DFT results

r2SCAN run on W-site Mn substitution at the coincidence interface joining tetragonal WSi2(110) to Si-terminated 3C-SiC(111), one solute atom per 0.71 nm², matched at 4:9 surface cells, rotated by 0.2°, SiC strained by -1.7% and -2.5% (remark: not checked against measurements; an idealized interface, with no sites tried inside the SiC) finished: free-surface segregation energy from a substitutional site in bulk WSi2 (negative if bound) (solute on the WSi2 fracture surface) = -1.49 eV
r2SCAN run on WSi2 (C11b), (114)[1-10] symmetric tilt GB, S on Si site, one solute atom per 0.82 nm² (remark: not checked against measurements) finished: free-surface segregation energy from a substitutional site in bulk WSi2 (negative if bound) (solute left where the cleavage finds it) = -2.82 eV